DFT results

formula & space group & system & method & theoretical band-gap energy [eV] & experiment \\
\hline
BaSi₂ & P4₃32, cubic & +2% biaxial strain in the (111) plane & HISS & 0.51 & unstrained BaSi2 (orthorhombic): band gap 1.3 eV (polycrystal, resistivity vs temperature) \\
Ti₂RuMoN₂ & Imm2, orthorhombic & - & HSE06 & 0.00 & - \\